Formula & Symmetry & Case & Theory & Remark & Result \\
\hline
Cu3AsS4 & P-43m & Si substituting for S, 1 in 16 & HSE06 & doubtful: the average over energy may be far from the value at the Fermi level itself, and can even change the other way & DOS near E$_{F}$ (about ±0.4 eV) 0.194 states/eV per atom \\
Mg-Y-Pd-Al compound Mg$_{2}$YPd$_{4}$Al & R$\bar{3}$m & (11$\bar{2}$0)-oriented surface, 11.3-Å-thick slab & HSE06 & - & workfunction 3.9 eV \\
SrSeO$_{3}$(001) slab & P2$_{1}$/m & 6.2-Å-thick slab & r2SCAN & - & ionization energy 5.8 eV \\
yttrium scandium aluminum nitride Y$_{6}$ScAlN$_{8}$ & P2/m & neutral point defect Sc$_{\mathrm{i}}$, cell size N$_{atoms}$ = 32 & r2SCAN & - & calculated largest E$_{g}$ near the Fermi energy 0.699 eV; calculated highest occupied to lowest unoccupied eigenvalue gap 0.000 eV \\
silver mercury aluminum sulfide AgHg$_{2}$AlS$_{4}$ & I$\bar{4}$2m & point defect Sb$_{\mathrm{Hg}}$, site fraction 1/8 & HSE06 & doubtful: it includes the strain energy of another functional's geometry & substitutional energy 2.3 eV \\
Ta-V-W compound TaV$_{2}$W$_{3}$ & P4/mmm & neutral point defect v$_{\mathrm{V}}$, pure-element reservoirs, 24-atom supercell & HSE06 & doubtful: it includes the strain energy of another functional's geometry & defect formation energy 4.5 eV \\
SrMg2O3 & Immm & (010) surface, 4.1 Å film & PBEsol & - & E$_{vac}$ − E$_{CBM}$ 1.9 eV \\
Cu$_{2}$CdSiTe$_{3}$S & Pc & - & r2SCAN & - & E$_{form}$ -0.3 eV/atom \\